Computed values

When a C atom (bonded to O and 2 C) of intact adsorbed hexafluoroacetylacetone (enol) on a-HfO2 functionalized with OH at 6.7 groups/nm² (coverage = 0.84/nm2) is calculated with r2SCAN+rVV10 (remark: one small patch, and a learned potential made the glass; at best metastable, as a reacted form is lower; a bond of the surface opens), the bond length C-O is 1.31 Å, the shortest bond length C-C is 1.34 Å, the longest bond length C-C is 1.51 Å and the height above the adsorbate-free surface's top heavy atom is -0.2 Å.

When the point defect V_Hf in monoclinic HZO in Pc (polar orthorhombic phase, Hf and Zr in alternate (001) planes, charge -2, atom: O with 1 O at 1.48 Å and 1 Zr at 2.13 Å, 1.7 Å from the defect) is calculated with r²SCAN, the Bader charge of O (ground state) is -0.63 e and the change in the Bader charge of O (from the perfect crystal) is 0.69 e.